Simulation summary

formula, space group, system, theory, remark, result
Ca5LaN4, "C2/m, No. 12", -, r2SCAN+SOC, -, mean atomic volume 20.5 Å³/atom
ZrTiTa2Si8, "Amm2, No. 38", "Si(Ta)× defect, 36-atom cell, from the pure elements", OFR2, doubtful: it includes the strain energy of another functional's geometry, defect formation enthalpy ΔHf 2.88 eV
La2Au4Ag3, "Fmmm, No. 69", "(001) surface plane, 7.2 Å film", PBEsol, -, specific surface energy 0.96 J/m^2
Al7P2As3Sb2, "R3m, No. 160", "C(P) defect (site 2 of 2), 1 in 8", PBEsol, "doubtful: the moment doesn't fit the electron count, so bands are partly filled on this k-mesh", total spin magnetic moment of the cell 0.552 Bohr magnetons; maximum local spin moment 0.043 Bohr magnetons
Ca2Zn3GaGe4, "C222, No. 21", "Bi(Ge) defect (site 1 of 3), 1 in 12", r2SCAN, -, DOS within ~0.4 eV of EF 0.199 states/eV per atom
TiVO4, "C2221, No. 20", -, PBEsol, without LO-TO splitting, highest phonon wavenumber at q = 0 (without LO–TO splitting) 801 cm-1
K2HfTaO6, "Fm-3m, No. 225", "Ca(K) defect, 1 in 8", HSE06, -, substitutional energy -5.10 eV
Pd9AgSn2, "P4/mmm, No. 123", "V(Sn)× defect, 24-atom cell", r2SCAN+SOC, -, DOS within ~0.4 eV of EF 0.845 states/eV per atom
RbGeVCl6, "P312, No. 149", "(11-20) surface plane, 9.8 Å film", LDA, -, net magnetization 0.22 μB per atom
NiTaO4, "I41md, No. 109", "(110) surface plane, 7.0 Å film", HSE06, -, computed energy gap 1.84 eV
Sr2ZnPBi, "Cmc21, No. 36", "Te(P) defect, 25% Te", r2SCAN+D3(BJ)-ATM, -, computed maximum gap around the Fermi energy 0.234 eV; computed gap between the highest occupied and lowest unoccupied levels 0.000 eV
Au8In2Ge, "Immm, No. 71", "(001) surface plane, 5.9 Å film", PET-MAD-S 1.6 (machine-learned potential), -, specific surface energy 0.88 J/m^2